DFT results

Formula; Symmetry; Case; Method; Remark; Result
InSb3Te6; -; 2D slab; DFT (r2SCAN); doubtful; electron affinity 4.59 eV
CuSeO4; Cmcm; -1.5% uniaxial strain along [100]; DFT (PBEsol); -; "longest distance from O to its first shell of neighbours 1.702 Å; mean transverse strain 0.616 %"